Computed values

At the PET-OMat-S (machine-learned potential) level, InAg₄Au [Cmmm, orthorhombic] shows a ΔHf of -0.09 eV per atom.

At the r²SCAN level, ZrAl₂BaO₆ [R32, rhombohedral] shows a ΔHf of -3.15 eV per atom.

At the PET-OMat-S (machine-learned potential) level, La4AsS3 [R-3m] shows a ΔHf of -2.03 eV per atom.

According to HSE, Al₅NAs₂P₂ [R3m, rhombohedral] has a ΔHf of -0.58 eV per atom.

According to GGA-PBEsol, PdZrSi [P6̄2m, hexagonal] has a ΔHf of -1.04 eV per atom.

At the RPA@r2SCAN level, SnSr₂H₈ [C2/m, monoclinic] shows a ΔHf of -0.15 eV per atom.

Experiment gives SiO2 (P41212) a formation enthalpy of -909.5 kJ/mol (α-cristobalite, 298 K). At the GGA-PBEsol level, alpha-cristobalite silica shows a ΔHf of -2.88 eV per atom.

At the GGA-PBEsol level, BiSc₃SeS₅ [P2₁/m, monoclinic] shows a ΔHf of -1.51 eV per atom.

According to PET-MAD-S 1.6 (machine-learned potential), Pt4Cu3 [R3] has a ΔHf of -0.12 eV per atom.

At the PET-OMAD-S (machine-learned potential) level, Cu₃Zr₅ [P4/mmm, tetragonal] shows a ΔHf of -0.13 eV per atom.

According to MACE-MPA-0+D3(BJ) (machine-learned potential), Nb₂Mg₄Se₉ [P6₃/m, hexagonal] has a ΔHf of -0.87 eV per atom.

According to GGA-PBEsol, Mo₆Ti₇ [R3̄m, rhombohedral] has a ΔHf of -0.01 eV per atom.

According to DFT-LDA, ZnLiRbTe₂ [I4̄m2, tetragonal] has a ΔHf of -0.88 eV per atom.

At the MACE-MPA-0 (machine-learned potential) level, HgLi₂SiSe₄ [I4̄2m, tetragonal] shows a ΔHf of -0.72 eV per atom.

According to GGA-PBEsol, NiCo₉Ta₂ [P4/mmm, tetragonal] has a ΔHf of -0.14 eV per atom.

According to GGA-PBEsol, AgAu5Ga2Bi2 [P3m1] has a ΔHf of -0.01 eV per atom.

According to rev-vdW-DF2, P₈S₉ [R3̄m, rhombohedral] has a ΔHf of -0.05 eV per atom.

According to rSCAN, ordered Mg₀.₅Cd₀.₂₅Zn₀.₂₅S [Cm, monoclinic] (remark: doubtful: it includes the strain energy of another functional's geometry) has a ΔHf of -1.28 eV per atom.

At the MACE-MPA-0+D3(BJ) (machine-learned potential) level, Ca₂SiSe₄ [P2₁/m, monoclinic] shows a ΔHf of -1.37 eV per atom.

According to vdW-DF3-opt1, Ag₂CaSe₂ [P3̄m1, trigonal] (remark: doubtful: it includes the strain energy of another functional's geometry) has a ΔHf of -0.85 eV per atom.

At the MACE-MPA-0 (machine-learned potential) level, Zn₂SnCaO₄ [P2/m, monoclinic] shows a ΔHf of -1.64 eV per atom.

At the HSE level, Ti6TeS [Pm] (remark: doubtful: it includes the strain energy of another functional's geometry) shows a ΔHf of -0.62 eV per atom.

According to HSE, Co₃As [Pm3̄n, cubic] (remark: doubtful: it includes the strain energy of another functional's geometry) has a ΔHf of 0.03 eV per atom.

According to MS0, Au₂Nb₃Ti₃ [R32, rhombohedral] has a ΔHf of -0.41 eV per atom.